DFT results

* VN (Fm3̄m), brittle cleavage parallel to the (110) crystallographic plane, separated between two adjacent mixed V–N layers, originally 1.45 Å apart: r2SCAN (remark: not checked against measurements; in r2SCAN the structure is unstable, or nearly so, even before it's strained; r2SCAN probably overstates the clean faces' magnetism) maximum traction under rigid separation 41.9 GPa, opening displacement at peak traction 0.49 angstrom